First-principles data

Within PBEsol, InGa5N6 (Cm, no. 8) (ε_biax = -1% in the (001) plane) is found to have a hole effective mass (harmonic mean over directions) of 0.404 m₀, an E(ε) − E(0) of 2.500 meV per atom and a ⟨σ∥⟩ (tension positive) of -3.216 GPa.

Within PBE, Ru2Pt (P63/mmc, no. 194) (lattice fixed to that of Ru2Ni) is found to have a DOS near EF (about ±0.2 eV) of 0.971 states/eV per atom.